Calculated properties

When the (100) surface of monoclinic AlGaO₃ (C2/m) (11.8 Å slab) is calculated with PBEsol, the surface energy is 0.56 J/m². We ran r2SCAN on the (100) surface of MoSi₄W (Cmmm) (6.8 Å slab) and found that its surface energy is 2.36 J/m². We ran PBEsol on the (101̄0) surface of CHf₂N (R3̄m) (4.6 Å slab) (remark: doubtful: it includes the strain energy of another functional's geometry) and found that its surface energy is 3.83 J/m². When the (101̄0) surface of CdMgSe₂ (P6₃mc) (3.7 Å slab) is calculated with PET-OMAD-S (machine-learned potential), the surface energy is 0.34 J/m². When the (0001) surface of hexagonal close-packed metallic rhodium (10.8 Å slab) is calculated with MEAM (force field), the surface energy is 2.53 J/m². We ran MACE-MPA-0 (machine-learned potential) on the (110) surface of AgAl₂Co (P4/mmm) (6.0 Å slab) and found that its surface energy is 1.34 J/m². When the (001) surface of aluminium (Fm3̄m) (16.1 Å slab) is calculated with EAM (force field), the surface energy is 0.94 J/m². When Al (Fm-3m) is measured, the mean surface energy is 1.14 J/m² (at 23-32% of melting temperature, possibly oxidized surface, void annealing). We ran rVV10 on the (10-10) surface of SiGe5C6 (P31m) (4.8 Å film) (remark: doubtful: it includes the strain energy of another functional's geometry) and found that its surface energy is 0.98 J/m².